Compound & Space group & Functional & Real part ε$_1$ of the complex permittivity for 633 nm light & Absorptive part ε$_2$ of the complex permittivity for 633 nm light \\
\hline
ZnCuRh$_{14}$ & P4/mmm & r2SCAN & -34 & 29 \\
Ga$_6$Mg$_{22}$Sr & Fm$\bar{3}$m & r2SCAN & -18 & 27 \\
AuLa$_2$Ge$_3$ & Imm2 & r2SCAN & 1.9 & 17 \\
Pt$_5$Pd$_4$Rh & P4/mmm & r2SCAN & -23 & 22 \\
Au$_2$ScSi & Cmcm & r2SCAN & 7.0 & 24 \\
Zn$_{11}$Nd$_3$ & Immm & r2SCAN & -6.5 & 23 \\
Ga$_6$Au$_2$Pt & Immm & r2SCAN & -11 & 12 \\
AuPd$_9$Ta$_2$ & P4/mmm & r2SCAN & 6.2 & 42 \\
Ni$_4$Y$_2$SbAs$_3$ & P$\bar{4}$m2 & r2SCAN & 3.1 & 18 \\
Fe2TaGe & Fm-3m & r2SCAN & 14 & 21 \\
Al$_2$Ga$_5$Zn & P$\bar{1}$ & r2SCAN & -60 & 18 \\
Ga$_2$RuSc$_5$ & Pbam & r2SCAN & -1.5 & 19 \\